r²SCAN+rVV10 gives the (10-1) surface of KNa3Al4Se6 (C2/m) a surface energy of 0.50 J/m².
r²SCAN gives Ni4Cu2GeSi (P4/mmm) a bulk modulus of 203 GPa.
r²SCAN+rVV10 gives the (001) surface of Ba3Pb2S7 (P21/c) a surface energy of 0.40 J/m².
HSE06 predicts that alpha-Na₂CO₃ has a calculated band gap of 5.22 eV.
r²SCAN predicts that Y₃ScO₆ (#206) has a volume of 14.2 Å³ per atom.
r²SCAN+rVV10 predicts that GaHf₃N₄ (#221) has a bulk modulus of 254 GPa.
r²SCAN+rVV10 predicts that CdIn₂Se₄ (#121) has a formation energy of -0.71 eV per atom.
In the lab, BaSnO3 (Pm-3m) shows a density of 7.24 g/cm³. r²SCAN predicts that cubic BaSnO₃ has a density of 7.15 g/cm³, an energy above competing phases of -35 meV/atom and a cohesive energy of 5.20 eV/atom.
r²SCAN predicts that tetragonal Sr₈Fe₈O₂₃ has a formation energy of -2.31 eV per atom.
r²SCAN gives MnB₄ (#58) (ISPIN = 1) a formation energy of -0.21 eV per atom.
r²SCAN+rVV10 gives the (010) surface of monoclinic Ga2S3 (Cc) a semilocal electron affinity of 3.87 eV and a semilocal ionisation energy of 6.21 eV.
r²SCAN gives RhIr₂ (#71) a mean energy of a set of vacancies of 1.77 eV.
the single-layer tool (HSE06, on r²SCAN+rVV10's structure) gives orthorhombic GeS (#62) a band gap of a free layer in HSE06 of 2.41 eV.
r²SCAN gives a neutral missing N atom (VN) in ZnMoN₂ (#186) a change of the net moment by a vacancy of 1 μB.
r²SCAN predicts that Tl₂Nb₃Se₆ (#189) has a calculated band gap of 0.00 eV.
PBEsol gives Y₁₆Si₃₁P (#42) a shear modulus of 37 GPa and a Young's modulus of 97 GPa.
r²SCAN gives Mg₇OsBe₈Si₁₆P₃₂ (#1) a calculated band gap of 0.34 eV.
r²SCAN predicts that FeNi₄Pt₄ (#139) has a volume of 13.0 Å³ per atom.
revTPSS predicts that ZrTiN (#59) has a magnetic moment of 0.00 μB per atom.
r²SCAN gives Sc₂RuHg (#123) a shear modulus of 47 GPa and a Young's modulus of 124 GPa.
r²SCAN predicts that AlZr₆N₃ (#11) has a bulk modulus of 150 GPa.
Experimentally, NaNbO3 (rhombic, Pbcm) has a formation enthalpy of -1325 kJ/mol (298 K). r²SCAN gives T1-phase NaNbO₃ a formation energy of -2.73 eV per atom.
r²SCAN gives the (10-10) facet of Hf₃Os₃GeSb₂ (#189) a surface energy of 1.56 J/m².
r²SCAN predicts that the (001) facet of CaZr₂Rh₃ (#123) (remark: on (001), O next to Ca, H to Rh) has an energy of H2O's fragments side by side in r2SCAN of -2.56 eV.